Calculated properties

[DD-r²SCAN] monoclinic hafnium oxide [No. 14], Hf self-interstitial, M_tot = 1 μ_B at q = +1, M_tot = 0 μ_B at q = 0, metastable state at q = +1 (remark: such barriers missed their lab check, and real ones can be far lower): classical capture barrier from the configuration-coordinate curves (electron capture at charge +1) = 0.15 eV, Marcus capture barrier (electron capture at charge +1) = 0.11 eV